Calculated properties

## ClF₂NO [Pm], element: O
BSE on r²SCAN results
redshift of the first oxygen K-edge peak from the conduction band onset by the Bethe-Salpeter equation: 4.5 eV
X-ray linear dichroism (XLD) at the oxygen K edge: 13.967 Mb